Calculated properties

Crystal; Symmetry; Case; Method; Remark; Initial-state chemical shift of the zinc 2p binding energy for one atom 0.9 Å from the centre of the defect, referenced to the perfect lattice [eV]; Initial-state chemical shift of the sulfur 2p binding energy for one atom 2.6 Å from the centre of the defect, referenced to the perfect lattice [eV]; Initial-state chemical shift of the sulfur 2p binding energy for one atom 2.7 Å from the centre of the defect, referenced to the perfect lattice [eV]; Initial-state chemical shift of the zinc 2p binding energy for one atom 2.9 Å from the centre of the defect, referenced to the perfect lattice [eV]; ΔEB(Zn 2p) relative to the perfect crystal (initial state, mean of 2 atoms 3.2 Å from the defect centre) [eV]; Initial-state chemical shift of the zinc 2p binding energy for one atom 3.4 Å from the centre of the defect, referenced to the perfect lattice [eV]
zinc-blende ZnS; F-43m; vacancy of S next to a vacancy of S, charge 0; r2SCAN meta-GGA; such values missed their lab check, which had only other elements; 0.43; 0.00; -0.06; 0.24; 0.14; 0.36